Crystal & Space group & System & Theory & Remark & Result \\
\hline
cubic Ag₂YAl & No. 225 & - & AM05 & - & density of states N(E) averaged over approximately E_F ± 0.2 eV 0.365 states/eV per atom; average v_F 6.850 10⁵ m/s \\
C6Al2Cl10N2S4 & P-1 & at 0.5 GPa & GLLB-SC & doubtful & effective mass of electrons 2.52 m₀ \\